DFT results

1. (110) RhFe₂Zr₃ surface (space group P4/mmm), 9.0 Å thick layer: r2SCAN+rVV10 E_vac − E_F 4.1 eV
2. VTe₂H (space group R3m), freestanding sheet, 1L: PBEsol+DMFT largest long-lived d-shell local moment in the paramagnetic state 0.000 μ_B, largest instantaneous d-shell moment m_inst 1.809 μ_B